DFT results

| crystal | symmetry | case | theory | work function φ [eV] |
|---|---|---|---|---|
| Mg3Rh2Zn4 | C2/m | (100) surface, 8.3 Å film | BLYP | 3.01 |
| Y2InN | Cmcm | (001) surface, 4.8 Å film | DFT-r2SCAN | 2.90 |